Calculated properties

At the DFT-r2SCAN level, Be$_{27}$PoS$_{26}$ (F-43m, no. 216) shows a mass density of 2.67 g/cc, a signed distance to the hull of all other phases (positive above) of 25 meV/atom and an E$_{coh}$ of 4.51 eV per atom.

According to DFT-r2SCAN, AlSi$_3$C$_3$N (Pmn2$_1$, no. 31) has a formation energy from the elements of -0.61 eV per atom.

According to DFT-r2SCAN, Tl$_2$Sr$_3$Mn$_4$O$_{12}$ (C2/m, no. 12) has a dominant facet family's share of the equilibrium crystal shape (ECS) area of 32 %, an ECS flatness of 1.17, a Wulff shape sphericity Ψ of 0.89 and a ΔE$_f$ (5 nm particle) of -2.124 eV per atom.

At the RPBE level, the (101) facet of NiPt$_3$Zn$_4$ (I4/mmm, no. 139) (remark: on the NiPtZn2 side of (101), next to Ni and Pt) shows a DFT-RPBE energy of side-by-side H$_2$ dissociation products of -0.62 eV.

According to r2SCAN+D4, the (0001) surface of LuI2 (P-3m1) has a WF of 2.85 eV.

At the r2SCAN+U level, LiCuFe4O8 (P43212) shows a modulus of rigidity (G) of 74 GPa and a Young's modulus of 193 GPa.

According to DFT-r2SCAN, TlIrS$_2$ (R-3m, no. 166) has a net spin moment of 0.00 μB/atom.

According to the study of a defect (r2SCAN+rVV10, against HSE06's band edges), interstitial H in TlYTeSe (R-3m) has a defect formation energy for a midgap Fermi level, minimized over the allowed atomic chemical potentials of 1.01 eV.

According to DFT-r2SCAN, Ti$_2$Mo$_2$MnAlSi$_2$ (I4/m, no. 87) has an atomic volume of 14.5 A^3/atom.

According to r2SCAN+rVV10, Mo$_2$OsAs$_7$ (I4/mmm, no. 139) has an atomic volume of 17.0 A^3/atom.

At the DFT-r2SCAN level, the (10-11) facet of MgBeC (P6$_3$/mmc, no. 194) shows a surface energy per unit area of 1.56 J/m2.

At the DFT-HSE06 level, TiSi$_{11}$N$_{16}$ (Pm, no. 6) shows an atomic volume of 10.6 A^3/atom.

At the r2SCAN+rVV10 level, CuPSe$_2$ (P2$_1$/c, no. 14) shows a mass density of 4.82 g/cc, a signed distance to the hull of all other phases (positive above) of -25 meV/atom and an E$_{coh}$ of 3.45 eV per atom.

At the r2SCAN+rVV10 level, W2SiS6 (P2) shows a bulk elastic modulus of 33 GPa.

At the DFT-HSE06 level, titania(H) shows a computed bandgap of 4.21 eV. Experiment gives TiO2 (tetragonal) a band gap of 3.05 eV.

According to DFT-r2SCAN, the (1-11) facet of BiNiO(AsO$_4$) (P-1, no. 2) has a surface energy per unit area of 0.66 J/m2.